Simulation summary

We ran PBEsol on tetragonal RhPtAl2(110) [P4/mmm] (slab thickness = 4.4 Å) and found that its work function is 4.96 eV.
We ran PBE on monoclinic Zr4TiC5(100) [C2/m] (slab thickness = 19.0 Å) and found that its work function is 3.45 eV.
We ran PBE on monoclinic Ag2CuSn(010) [P21/m] (slab thickness = 9.3 Å) and found that its work function is 4.48 eV.
When the (110) surface of W4Ag [I4/mmm] (4.6 Å film) is calculated with LDA, the work function is 4.77 eV.